Simulation summary

| Formula | Space group | System | Method | Remark | E_form [eV per atom] |
|---|---|---|---|---|---|
| intermetallic TaNbMn | Imma | in the ferromagnetic phase | DFT-PBEsol | - | -0.02 |
| intermetallic MnPd2 | Cmcm | - | DFT (r2SCAN) | not the ground state | -0.39 |
| silver mercury indium telluride AgHgInTe3 | Cm | Cm site ordering, fraction of unlike pairs = 57% | DFT-PBEsol | - | -0.18 |
| ordered HfSe1.25S0.75 | Pm | - | r2SCAN+D3(BJ) | - | -1.67 |
| ScSb2O4Cl | P4/mmm | - | LAK | - | -2.25 |
| intermetallic SrLi6Zn4 | P-6m2 | - | DFT (LDA) | doubtful: it includes the strain energy of another functional's geometry | -0.09 |
| intermetallic V7Fe | I4/mmm | - | hybrid DFT (HSE06) | - | 0.04 |
| Ge6SSe4Te | Cm | - | hybrid DFT (HSE06) | - | -0.14 |
| intermetallic Sr2Au2Bi | Immm | - | MACE-MPA-0 (machine-learned potential) | doubtful: it relaxed to a cell whose proportions differ from the given one's by over 8% | -0.78 |
| In6NPAs4 | Pm | - | MACE-MPA-0 (machine-learned potential) | - | -0.13 |
| barium aluminum indium oxide Ba2Al3InO8 | P3 | - | OFR2 | - | -2.77 |
| Zn4S2SeTe | Pm | - | rMS-RPBEl | doubtful: it includes the strain energy of another functional's geometry | -0.56 |
| lithium cadmium gallium telluride LiCd2GaTe4 | I-42m | - | LAK | doubtful: it includes the strain energy of another functional's geometry | -0.67 |
| TaAgLi2SeS3 | Cc | - | TM | doubtful: it includes the strain energy of another functional's geometry | -0.75 |
| yttrium silver germanide Y2AgGe6 | Amm2 | - | DFT (r2SCAN) | - | -0.33 |
| silver aluminum sulfide Ag3AlS4 | I-42m | - | DFT (r2SCAN) | - | -0.40 |
| C2H4N2Te2 | P21/c | - | MS1 | doubtful: it includes the strain energy of another functional's geometry | 0.27 |
| CaGaPb | P63/mmc | - | DFT (r2SCAN) | - | -0.52 |
| CS2 | Cmce | - | DFT (LDA) | - | 0.34 |
| intermetallic Ti2Ni4InGa | P4/mmm | - | MS1 | - | -0.34 |
| intermetallic Sr2TiPt4Ga3 | P-4m2 | - | DFT (r2SCAN) | - | -0.92 |
| SrSnCuSe3 | P21/m | - | hybrid DFT (HSE06) | doubtful: it includes the strain energy of another functional's geometry | -0.92 |
| sodium cadmium chloride Na2CdCl4 | C2/m | - | DFT (r2SCAN) | - | -1.73 |
| SnSi2O6 | C222 | P2 site ordering, fraction of unlike pairs = 33% | DFT-PBEsol | - | -2.33 |